| formula | space group | functional | cell volume per atom [A^3/atom] |
|---|---|---|---|
| Hg4PTe2Br | Pmm2 | GGA-PBE | 35 |